Computed values

formula  space group  system  method  remark  ρ_0 [μΩ·cm]  ratio of residual resistivity ρ_0 to defect content [μΩ cm per % of sites]
NiSi  Pnma, #62  random distribution of Zn on the Si sublattice, 6.2 per 100 lattice sites, or 12% of the Si sites, atoms at rest, averaged over directions  PBEsol + Kubo-Greenwood  a cell changed shape, which a film might not allow  20.6  3.3
RuAl  Pm-3m, #221  random distribution of Ge on the Al sublattice, 6.1 per 100 lattice sites, or 12% of the Al sites, atoms at rest, averaged over directions  PBEsol + Kubo-Greenwood  the extrapolation to zero broadening is over 20% unsure  2.3  0.38